Simulation summary

orthorhombic IrRh5Zr2 (Pbam) | DFT (r2SCAN) | Im ε_inter at ħω = 3 eV: 22 | Im ε_inter at ħω = 5 eV: 11
monoclinic Ir2Rh5Ni5 (C2/m) | DFT (r2SCAN) | Ni 3d PDOS per atom integrated over occupied states: 8.7 | mean energy of the filled nickel 3d states measured from the Fermi level: -2.11 eV | Rh 4d PDOS per atom integrated over occupied states: 8.2 | mean energy of the filled rhodium 4d states measured from the Fermi level: -3.21 eV | Ir 5d PDOS per atom integrated over occupied states: 7.9 | mean energy of the filled iridium 5d states measured from the Fermi level: -3.60 eV
TiNbCo2 (P4/mmm) | DFT (r2SCAN) | D(EF): 0.67 per eV per atom
tetragonal AlCuY2 (P4/mmm) | DFT (r2SCAN) | reflectance at a wavelength of 450 nm: 51 % | reflectance at a wavelength of 550 nm: 53 % | reflectance at a wavelength of 633 nm: 54 % | reflectance at a wavelength of 650 nm: 54 %